{"compound": "MgHg3Se2Te2", "space_group": "Cmmm", "method": "DFT-r2SCAN", "average volume per atom [Å³/atom]": 25.9}
{"compound": "tetragonal cobalt palladium arsenide (CoPdAs)", "space_group": "P4/nmm", "method": "DFT (LDA)", "average volume per atom [Å³/atom]": 13.1}